Simulation summary

| compound | symmetry | case | functional | total magnetic moment of the cell with one extra O atom relative to the pristine cell [μ_B] |
|---|---|---|---|---|
| Sc3ZrN3 | I-43m | oxygen interstitial defect | r²SCAN | 0.00 |